DFT results

We ran r2SCAN on orthorhombic Li5CuAl2 (Pbam, orthorhombic) and found that its mass density is 2.03 g/cc, its decomposition energy (negative if stable) is 45 meV atom⁻¹, its energy of cohesion is 2.48 eV per atom and its DOS at the Fermi level is 0.30 per eV per atom. When orthorhombic Cu2CdSnTe2Se2 (Fmm2, orthorhombic) is calculated with r2SCAN+rVV10, the mass density is 5.95 g/cc, the decomposition energy (negative if stable) is 32 meV atom⁻¹, the energy of cohesion is 3.26 eV per atom and the DOS at the Fermi level is 0.01 per eV per atom. We ran r2SCAN+D4 on rhombohedral IrPt (R-3m, rhombohedral) and found that its mass density is 21.96 g/cc, its decomposition energy (negative if stable) is 25 meV atom⁻¹ and its DOS at the Fermi level is 1.23 per eV per atom. When tetragonal PbZrO4 (I41/a, tetragonal) is calculated with r2SCAN+rVV10, the mass density is 8.32 g/cc, the decomposition energy (negative if stable) is 38 meV atom⁻¹ and the energy of cohesion is 5.79 eV per atom. When AlGeSe3 (R-3) is calculated with r2SCAN+D4, the mass density is 4.80 g/cc and the decomposition energy (negative if stable) is 6 meV atom⁻¹. When KIn4 (I4/mmm) is calculated with r2SCAN+rVV10, the mass density is 5.66 g/cc, the decomposition energy (negative if stable) is -42 meV atom⁻¹, the energy of cohesion is 2.54 eV per atom and the DOS at the Fermi level is 0.23 per eV per atom. When monoclinic Ti3CO3 (P21/m, monoclinic) is calculated with r2SCAN, the mass density is 4.54 g/cc, the decomposition energy (negative if stable) is 27 meV atom⁻¹, the energy of cohesion is 6.86 eV per atom and the DOS at the Fermi level is 0.25 per eV per atom. When Mg2InSbN4 (Pmn21) is calculated with r2SCAN+rVV10, the mass density is 5.12 g/cc, the decomposition energy (negative if stable) is -1 meV atom⁻¹ and the energy of cohesion is 4.03 eV per atom. We ran r2SCAN on Rh2O3(II)-type gallia and found that its mass density is 6.63 g/cc, its decomposition energy (negative if stable) is 77 meV atom⁻¹ and its energy of cohesion is 4.85 eV per atom. When Ga2O3 (C2/m) is measured, the cohesive energy is 4.94 eV per atom (heats of formation). When Ga2O3 (corundum, R-3c) is measured, the density is 6.44 g/cm³ (calculated from unit cell). We ran r2SCAN+rVV10 on monoclinic NaGeTaO5 (C2/c, monoclinic) and found that its mass density is 5.85 g/cc, its decomposition energy (negative if stable) is 17 meV atom⁻¹ and its energy of cohesion is 5.98 eV per atom. When rhombohedral In6TeO12 (R-3, rhombohedral) is calculated with r2SCAN+rVV10, the mass density is 7.23 g/cc, the decomposition energy (negative if stable) is -1 meV atom⁻¹ and the energy of cohesion is 4.53 eV per atom. When TbGaO3 (Pnma) is calculated with r2SCAN, the mass density is 8.33 g/cc and the decomposition energy (negative if stable) is 24 meV atom⁻¹.